Q: What does r2SCAN give for V-doped ZnO (P63mc, 2.78% of Zn sites substituted, 1.2×10²¹ cm⁻³) (periodically repeated neutral dopants, lattice constants fixed at the undoped r2SCAN values, no SOC) (remark: not checked against measurements)?
A: The ε$_{F}$ − ε$_{c}$ is 1.174 eV.

Task: estimate the TASK on r2SCAN geometries result for Si-substituted BP (F-43m, B-site dopant fraction 6.25%, dopant concentration 2.7×10²¹ cm⁻³) (periodically repeated neutral dopants, lattice constants fixed at the undoped r2SCAN values, no SOC) (remark: not checked against measurements; the Fermi level is uncertain).
Answer: ε$_{F}$ − ε$_{c}$ 0.500 eV

Q: What does HSE06 on r2SCAN geometries give for Zn$_{2}$SnO$_{4}$ (P$_{4122}$), with 12.5% of Zn replaced by Ga (3.1 × 10^21 cm^-3) (periodically repeated neutral dopants, site with 6 O neighbors and point symmetry 2, r2SCAN lattice constants of the pristine host, no SOC) (remark: not checked against measurements; another form is close in energy, and other methods may prefer it)?
A: The E$_{F}$ − E$_{C}$ (rigid-band approximation, undoped host at the same electron concentration) is 1.938 eV and the rigid-band density of states at the Fermi level of the undoped host at the same electron concentration is 3.4e+21 per eV per cm³.

Q: What does TASK on r2SCAN geometries give for In$_{2}$O$_{3}$:Sb (Ia-3, [Sb] = 9.5×10²⁰ cm⁻³, 3.12% of In sites) (periodically repeated neutral dopants, site with 6 O neighbors and point symmetry -3, r2SCAN lattice constants of the pristine host, no SOC) (remark: not checked against measurements; another form is close in energy, and other methods may prefer it)?
A: The E$_{F}$ − E$_{C}$ (rigid-band approximation, undoped host at the same electron concentration) is 1.593 eV and the rigid-band density of states at the Fermi level of the undoped host at the same electron concentration is 2.4e+21 per eV per cm³.

Task: estimate the r2SCAN result for In-doped wurtzite CdS (P6₃mc) with In on 1.39% of the Cd sites (2.8×10²⁰ cm⁻³) (non-SOC calculation, ordered array of charge-neutral dopants, undoped r2SCAN+rVV10 cell parameters) (remark: not checked against measurements).
Answer: E$_{F}$ − E$_{C}$ (rigid-band approximation, undoped host at the same electron concentration) 0.679 eV and rigid-band density of states at the Fermi level of the undoped host at the same electron concentration 8.2e+20 per eV per cm³

Q: What does LAK on r2SCAN geometries give for In$_{2}$O$_{3}$ (Ia-3) at a substitutional I doping level of 1.9×10²¹/cm³ (4.17% of O positions) (periodically repeated neutral dopants, lattice constants fixed at the undoped r2SCAN values, no SOC) (remark: not checked against measurements)?
A: The ε$_{F}$ − ε$_{c}$ is 1.619 eV.

Task: estimate the TASK on r2SCAN geometries result for InGaZnO4 (R3m) with W on 6.25% of the Ga sites (7.7×10²⁰ cm⁻³) (crystal with Ga and Zn in separate layers, periodic array of neutral dopants, at the undoped r2SCAN lattice, site symmetry 3m, no spin-orbit coupling) (remark: not checked against measurements; another form is close in energy, and other methods may prefer it).
Answer: E$_{F}$ − E$_{C}$ (rigid-band approximation, undoped host at the same electron concentration) 0.918 eV and rigid-band density of states at the Fermi level of the undoped host at the same electron concentration 1.5e+21 per eV per cm³

Task: estimate the r2SCAN result for InAlP2 (P-4m2) with Sn on 12.5% of the In sites (1.4×10²¹ cm⁻³) (ordered alloy, periodic array of neutral dopants, at the undoped r2SCAN lattice, no spin-orbit coupling) (remark: not checked against measurements; the sampled k-points may miss some valleys).
Answer: E$_{F}$ − E$_{C}$ (undoped host with the same number of electrons in jellium) 0.383 eV

Task: estimate the r2SCAN result for the F-43m ZnSe host with iodine incorporated at 3.12% of the selenium lattice positions (6.9×10²⁰ cm⁻³) (periodically repeated neutral dopants, lattice constants fixed at the undoped r2SCAN values, no SOC) (remark: not checked against measurements; the sampled k-points may miss some valleys).
Answer: ε$_{F}$ − ε$_{c}$ 1.152 eV

Task: estimate the r2SCAN result for GaN (P63mc) with Hf on 6.25% of the Ga sites (2.7×10²¹ cm⁻³) (periodic array of neutral dopants, at the undoped r2SCAN lattice, no spin-orbit coupling) (remark: not checked against measurements).
Answer: E$_{F}$ − E$_{C}$ (undoped host with the same number of electrons in jellium) 1.897 eV

Task: estimate the HSE06 on r2SCAN geometries result for c-SrTiO$_{3}$:Cl (Pm-3m) with Cl_O on 2.08% of O sites, 1.0×10²¹ cm⁻³ (periodically repeated neutral dopants, lattice constants fixed at the undoped r2SCAN values, no SOC) (remark: not checked against measurements; forms that distort the whole host were lower).
Answer: E$_{F}$ − E$_{C}$ (rigid-band approximation, undoped host at the same electron concentration) 0.167 eV and rigid-band density of states at the Fermi level of the undoped host at the same electron concentration 1.1e+22 per eV per cm³

Q: What does TASK on r2SCAN geometries give for the F-43m CdTe host with bromine incorporated at 3.12% of the tellurium lattice positions (4.5×10²⁰ cm⁻³) (non-SOC calculation, ordered array of charge-neutral dopants, undoped r2SCAN+rVV10 cell parameters) (remark: not checked against measurements)?
A: The E$_{F}$ − E$_{C}$ (rigid-band approximation, undoped host at the same electron concentration) is 0.881 eV and the rigid-band density of states at the Fermi level of the undoped host at the same electron concentration is 1.6e+21 per eV per cm³.

Q: What does LAK on r2SCAN geometries give for the P-4m2 phase of GaAlAs$_{2}$ with sulfur substituted for 1.56% of its arsenic atoms (3.4×10²⁰ dopants per cm³) (ordered-alloy model without spin-orbit coupling, periodic arrangement of neutral dopant atoms, undoped bulk r2SCAN cell dimensions) (remark: not checked against measurements; the sampled k-points may miss some valleys)?
A: The ε$_{F}$ − ε$_{c}$ is 0.295 eV.

Q: What does r2SCAN give for the F-43m InSb host with selenium incorporated at 6.25% of the antimony lattice positions (9.0×10²⁰ cm⁻³) (non-SOC calculation, ordered array of charge-neutral dopants, undoped r2SCAN+rVV10 cell parameters) (remark: not checked against measurements; the sampled k-points may miss some valleys)?
A: The E$_{F}$ − E$_{C}$ (undoped host with the same number of electrons in jellium) is 1.076 eV.

Q: What does TASK on r2SCAN geometries give for the F-43m CdTe host with iodine incorporated at 3.12% of the tellurium lattice positions (4.5×10²⁰ cm⁻³) (non-SOC calculation, ordered array of charge-neutral dopants, undoped r2SCAN+rVV10 cell parameters) (remark: not checked against measurements; the sampled k-points may miss some valleys)?
A: The ε$_{F}$ − ε$_{c}$ is 0.872 eV.

Task: estimate the HSE06 on r2SCAN geometries result for InGaZnO$_{4}$ (space group R3m) doped with 1.4×10²¹ cm⁻³ Ge on 11.1% of the Zn sites (crystalline, Ga and Zn in distinct layers, ordered neutral dopants, lattice constants fixed at pristine r2SCAN values, dopant site symmetry m, SOC neglected) (remark: not checked against measurements).
Answer: ε$_{F}$ − ε$_{c}$ 1.978 eV

Task: estimate the r2SCAN result for Zn$_{2}$SnO$_{4}$ (P$_{4122}$), with 12.5% of Zn replaced by Al (3.1 × 10^21 cm^-3) (ordered array of neutral impurities, 6 nearest-neighbor O, pure host's r2SCAN lattice, spin-orbit coupling neglected) (remark: not checked against measurements).
Answer: E$_{F}$ − E$_{C}$ (rigid-band approximation, undoped host at the same electron concentration) 1.912 eV and rigid-band density of states at the Fermi level of the undoped host at the same electron concentration 3.6e+21 per eV per cm³

Q: What does TASK on r2SCAN geometries give for MgZnO$_{2}$:F (Pmc2₁, No. 26) with F substituting for 1.56% of the O (6.6×10²⁰ cm⁻³) (ordered alloy, periodic array of neutral dopants, site beside 2 Mg and 2 Zn, at the undoped r2SCAN lattice, site symmetry m, no spin-orbit coupling) (remark: not checked against measurements; another form is close in energy, and other methods may prefer it)?
A: The E$_{F}$ − E$_{C}$ (rigid-band approximation, undoped host at the same electron concentration) is 0.687 eV and the rigid-band density of states at the Fermi level of the undoped host at the same electron concentration is 1.6e+21 per eV per cm³.

Q: What does HSE06 on r2SCAN geometries give for Si3Ge (P-4m2) with P on 1.04% of the Si sites (3.8×10²⁰ cm⁻³) (ordered alloy, periodic array of neutral dopants, site beside 4 Si, at the undoped r2SCAN lattice, site symmetry -42m, no spin-orbit coupling) (remark: not checked against measurements; another form is close in energy, and other methods may prefer it; the sampled k-points may miss some valleys)?
A: The E$_{F}$ − E$_{C}$ (undoped host with the same number of electrons in jellium) is 0.301 eV.

Q: What does TASK on r2SCAN geometries give for Br-doped ZnO (P63mc, 1.39% of O sites substituted, 5.9×10²⁰ cm⁻³) (periodically repeated neutral dopants, lattice constants fixed at the undoped r2SCAN values, no SOC) (remark: not checked against measurements)?
A: The E$_{F}$ − E$_{C}$ (undoped host with the same number of electrons in jellium) is 0.793 eV.

Task: estimate the r2SCAN result for Zn2SnO4 (P4122) with F on 1.56% of the O sites (7.7×10²⁰ cm⁻³) (periodic array of neutral dopants, site beside 3 Zn and 1 Sn, at the undoped r2SCAN lattice, site symmetry 1, no spin-orbit coupling) (remark: not checked against measurements; another form is close in energy, and other methods may prefer it).
Answer: E$_{F}$ − E$_{C}$ (rigid-band approximation, undoped host at the same electron concentration) 0.966 eV and rigid-band density of states at the Fermi level of the undoped host at the same electron concentration 1.5e+21 per eV per cm³

Task: estimate the LAK on r2SCAN geometries result for ZnO (P63mc) with As on 2.78% of the Zn sites (1.2×10²¹ cm⁻³) (periodic array of neutral dopants, at the undoped r2SCAN lattice, site symmetry m, no spin-orbit coupling) (remark: not checked against measurements; another form is close in energy, and other methods may prefer it).
Answer: E$_{F}$ − E$_{C}$ (undoped host with the same number of electrons in jellium) 1.185 eV

Q: What does TASK on r2SCAN geometries give for InSb (F-43m) with S on 3.12% of the Sb sites (4.5×10²⁰ cm⁻³) (periodic array of neutral dopants, at the undoped r2SCAN+rVV10 lattice, no spin-orbit coupling) (remark: not checked against measurements; the Fermi level is uncertain; the sampled k-points may miss some valleys)?
A: The ε$_{F}$ − ε$_{c}$ is 1.076 eV.

Task: estimate the HSE06 on r2SCAN geometries result for α-Ga2O3 (R-3c) with F on 2.08% of the O sites (1.3×10²¹ cm⁻³) (periodic array of neutral dopants, at the undoped r2SCAN lattice, no spin-orbit coupling) (remark: not checked against measurements).
Answer: E$_{F}$ − E$_{C}$ (rigid-band approximation, undoped host at the same electron concentration) 1.294 eV and rigid-band density of states at the Fermi level of the undoped host at the same electron concentration 1.9e+21 per eV per cm³